Calculated properties

formula	symmetry	functional	Ag–S nearest-neighbor distance [angstrom]	Bi–S nearest-neighbor distance [angstrom]	In–S nearest-neighbor distance [angstrom]
AgBi2InS5	Cmc2_1	r²SCAN	2.52	2.57	2.57